Calculated properties

AgNp2I8 (C2/m) / r2SCAN+rVV10 / computed Eg (insulating spin channel) 2.40 eV
YbCuW2O8 (#13) / r2SCAN / computed Eg (insulating spin channel) 2.08 eV
Cu4CrSe4 (I-42m) / r2SCAN / computed Eg (insulating spin channel) 1.82 eV
Rb2PrUS4 (P2/m) / r2SCAN+rVV10 (remark: 4f levels left out) / computed Eg (insulating spin channel) 2.87 eV
SnMoO4 (#65) / r2SCAN / computed Eg (insulating spin channel) 2.82 eV
Rb4NaNp3Se8 (#166) / r2SCAN+rVV10 / computed Eg (insulating spin channel) 2.31 eV
BiScOsO6 (P-31c) / r2SCAN / computed Eg (insulating spin channel) 0.52 eV
LiCdZnF6 (P42nm) / r2SCAN / computed Eg (insulating spin channel) 5.71 eV
Rb2CrAs2 (#72) / r2SCAN+rVV10 / computed Eg (insulating spin channel) 1.73 eV
Na2UTi2Te6 (#12) / r2SCAN+rVV10 / computed Eg (insulating spin channel) 1.07 eV
Na3Ce3CrO8 (#166) / r2SCAN+U / computed Eg (insulating spin channel) 4.07 eV
Ba2SrSbO6 (Fm-3m) / r2SCAN / computed Eg (insulating spin channel) 5.10 eV